First-principles data

Task: estimate the DFT (PBEsol) result for a 5-atom Ru cluster on bare Ta-terminated θ-TaN(0001) (unreacted on the surface) (remark: the same calculation in r2SCAN+rVV10 missed its lab check; a larger cell may hold a lower, longer shape).
Answer: energy of the heaped or upright form less the flat-lying form 3.28 eV

Task: estimate the rev-vdW-DF2 result for the C(CC)CCHCCHCH ring adsorbed on Ru(101̄1).
Answer: net Bader charge on the adsorbate -1.44 e, work function change on adsorption (one adsorbate per 0.93 nm²) -0.46 eV and highest harmonic wavenumber of the adsorbate 3072 cm-1

Task: estimate the r2SCAN meta-GGA result for a vacancy of Ti in rock-salt TiN (Fm-3m) (remark: not checked against measurements).
Answer: isotropic principal value of the elastic dipole (positive if it expands the crystal) -5.8 eV

Task: estimate the HSE06 hybrid DFT result for the C interstitial near the SiO₂/4H-SiC(112̄0) interface (6.4 Å into the 4H-SiC from interface 1, bonded to 1 C + 2 Si at charge +2, bonded to 1 C + 3 Si at charge -2) (remark: one site in one model; this method missed its lab check).
Answer: transition level above valence band of 4H-SiC (-1/-2) 2.78 eV, transition level below conduction band of 4H-SiC (-1/-2) 0.35 eV, transition level above valence band of amorphous SiO2 (-1/-2) 5.16 eV and transition level below conduction band of amorphous SiO2 (-1/-2) 2.31 eV